First-principles data

transition-state theory on rev-vdW-DF2//r²SCAN+rVV10 predicts that the reaction O-H* + Ru(EtCp)2 → O-Ru(EtCp)* + EtCpH (Ru(EtCp)2 = bis(ethylcyclopentadienyl)ruthenium) at a full inhibitor layer of 1,3-diisopropylimidazol-2-ylidene (bound by IiPr + H* → C9H17N2*; 0.7 per nm²) on methylated amorphous SiO₂ with 2.8 × 10¹⁴ Si-CH₃/cm² and 1.4 × 10¹⁴ OH/cm² (SiOCH model) (1.45 nm² periodic slab, gas held at 10 Pa) (remark: not checked against measurements; one patch of a glass that a learned potential made; the slab may have a lower form; with estimated vibrations) has a log10 of the net rate per site in s⁻¹, ignoring competing reactions (150 °C) of -27.9, a log10 of the net rate per site in s⁻¹, ignoring competing reactions (250 °C) of -21.9 and a log10 of the net rate per site in s⁻¹, ignoring competing reactions (350 °C) of -18.1. transition-state theory on ωB97M-V//r²SCAN+rVV10 predicts that the reaction N-H* + Ru(dmpd)2 → N-Ru(dmpd)* + Hdmpd (Ru(dmpd)2 = bis(2,4-dimethylpentadienyl)ruthenium) on β-Si₃N₄(0001) with 6.0 OH/nm² and 6.0 NH/nm² (1.50 nm² periodic slab, gas held at 10 Pa) (remark: r2SCAN+rVV10 missed its lab check on sticking probabilities; a higher saddle may lie on the way; the slab has a lower form; with estimated vibrations) has a log10 of the net rate per site in s⁻¹, ignoring competing reactions (150 °C) of -18.8, a log10 of the net rate per site in s⁻¹, ignoring competing reactions (250 °C) of -15.4, a log10 of the net rate per site in s⁻¹, ignoring competing reactions (350 °C) of -13.1 and a log10 of the net rate per site in s⁻¹, ignoring competing reactions (450 °C) of -11.4. transition-state theory on r²SCAN+rVV10 gives the reaction Ru(EtCp)(dmpd) → C14H19Ru* + H* (by C-H scission; Ru(EtCp)(dmpd) = (2,4-dimethylpentadienyl)(ethylcyclopentadienyl)ruthenium) at a full inhibitor layer of butylphosphonic acid (bound by BuPO3H2 → PC4H10O3* + ½ H2; 5.7 per nm²), less one molecule per cell, on bare Ru(0001) (1.57 nm² cell, gas at 10 Pa) (remark: not checked against measurements; a higher saddle may lie on the way; a product has no bond to the surface, and might desorb; an unconfirmed saddle; the reference layer relaxed to a lower form; with estimated vibrations) a log10 of the net rate per site in s⁻¹, ignoring competing reactions (150 °C) of -30.6, a log10 of the net rate per site in s⁻¹, ignoring competing reactions (250 °C) of -25.0 and a log10 of the net rate per site in s⁻¹, ignoring competing reactions (350 °C) of -21.1.